Simulation summary

When Li on In's site in bixbyite In2O3 (Ia-3) (on the 24d site with 6 O neighbours at a mean 2.19 Å) is calculated with r2SCAN, the Bader charge of the Li atom in charge state 0 is 0.91 e and the Bader charge of the Li atom in charge state -2 is 0.91 e. We ran HISS on the N_O defect in a-In-Ga-O (In/Ga = 1/1) (O site originally coordinated by Ga (1.83 Å) and two In (2.11 and 2.16 Å)) (remark: a learned potential made the glass; not checked against measurements, and a related check on crystals missed; one site in one model) and found that its (+1/-1) thermodynamic transition level below the conduction band edge is 1.15 eV and its (+1/-1) thermodynamic transition level above the valence band edge is 2.42 eV. We ran r2SCAN on an O atom (bonded to 1 Ga and 3 Zn; 2.92 Å from the defect) at interstitial H (charge +1; as a hydroxyl; nearest metals Ga at 2.5 Å, Zn at 2.7 Å, Zn at 2.7 Å, In at 2.8 Å and Zn at 2.8 Å) in a-InGaZnO4 (cooling rate 3 K/ps) (remark: not checked against measurements; a learned potential made the glass; without the cell's charged background, about 0.2 eV higher per unit of positive charge; with the core hole its sign may differ) and found that its O 1s binding energy shift in the initial-state approximation, relative to the O mean in the pristine film is -0.39 eV and its initial-state O 1s core-level shift (CLS) from the same atom's binding energy in the pristine structure is 0.01 eV. When an O atom (bonded to 4 In; 3.04 Å from the defect) (the lower in shift of 2 such) at an O vacancy holding two H (charge +2; as one H on metal and a hydroxyl; the missing O was bonded to 4 In; nearest metals In at 2.1 Å, In at 2.2 Å, In at 2.7 Å, In at 3.1 Å and In at 3.5 Å) in amorphous In-Zn oxide (In:Zn = 2:1) is calculated with r2SCAN (remark: not checked against measurements; a learned potential made the glass; without the cell's charged background, about 0.2 eV higher per unit of positive charge; with the core hole its sign may differ), the O 1s binding energy shift in the initial-state approximation, relative to the O mean in the pristine film is 0.08 eV and the initial-state O 1s core-level shift (CLS) from the same atom's binding energy in the pristine structure is 0.01 eV. When the gas-phase dissociation Te(tBu)F → Te(tBu) + F is calculated with ωB97M-V//ωB97X-D3(BJ) (remark: not checked against measurements), the ΔE_diss(0 K) is 3.61 eV. We ran RPBE on the Co vacancy at the basal ⟨a⟩ edge dislocation in Co (P63/mmc) (Burgers vector 1/3⟨11-20⟩, line along ⟨1-100⟩, glide plane (0001), one defect per 8.7 Å of line) (remark: the same calculation in r2SCAN missed its lab check in other metals) and found that its defect–dislocation interaction energy, with attraction counted as positive is 0.66 eV. When gaseous MgF (name: magnesium monofluoride) is calculated with B2GP-PLYP-D3(BJ)//ωB97X-D3(BJ) (remark: not checked against measurements), the first vertical ionization energy is 7.95 eV, the adiabatic IE is 7.90 eV, the E(neutral) − E(anion) with both at the neutral equilibrium geometry is 1.23 eV, the adiabatic electron affinity is 1.27 eV and the VDE of the anion is 1.32 eV. We ran rev-vdW-DF2 on an ordered monolayer of the phosphonic acid C18H39O3P (R-PO(OH)2 → RPO3* + H2, R = octadecyl) on pristine (100) facet of Cu (4.51 molecules per square nanometre, with 2 in the computational cell) (remark: this kind of calculation missed its lab check; such tilts were far too large) and found that its mean θ_tilt (tail axis to surface normal) is 36.5 °. When the reaction O-H* + O-AlMeCl* → (O)2AlCl* + CH4 (later ligand exchange; following O-H* + AlMe2Cl → O-AlMeCl* + CH4; the grafted Al is bonded to one O and one OH of the surface) on OH-terminated amorphous SiO2 (4.1 OH/nm²) (1.45 nm² simulation cell) is calculated with RPBE//r²SCAN+rVV10 (remark: not checked against measurements; one patch of a glass that a learned potential made), the E_rxn to fully separated products is -0.21 eV, the reaction energy to infinitely separated products (best site among those sampled) is -0.30 eV, the E_rxn, adsorbed final state, no desorption is -0.19 eV and the desorption energy E_des (gaseous product) is -0.02 eV. When the reaction SiF3I* → SiF3* + I* on Ni/Si-terminated NiSi(010) (axes b < a < c) is calculated with RPBE//rev-vdW-DF2, the E_TS − E(gas-phase reactant) is 0.64 eV. We ran r2SCAN on a Zn atom (bonded to 4 O; 3.94 Å from the defect) at an O vacancy holding one H (charge +1; as H on metal; the missing O was bonded to 2 In, 1 Ga and 1 Zn; nearest metals Ga at 2.0 Å, In at 2.3 Å, In at 2.5 Å, Zn at 2.5 Å and In at 3.4 Å) in amorphous In-Ga-Zn oxide (In:Ga:Zn = 5:1:3) (remark: not checked against measurements; a learned potential made the glass; without the cell's charged background, about 0.2 eV higher per unit of positive charge; with the core hole its sign may differ) and found that its Zn 1s binding energy shift in the initial-state approximation, relative to the Zn mean in the pristine film is -0.14 eV and its initial-state Zn 1s core-level shift (CLS) from the same atom's binding energy in the pristine structure is -0.14 eV. We ran r2SCAN on interstitial Cu at the threading edge (a-type) dislocation in GaN (P63mc) (Burgers vector 1/3⟨11-20⟩, line along [0001], glide plane (1-100), core structure: 5/7 ring, one defect per 10.4 Å of line) and found that its shortest interatomic distance from Cu in the bulk crystal (charge state +1) is 1.99 Å and its Löwdin atomic charge on Cu in the bulk (q = +1) is 0.98 e.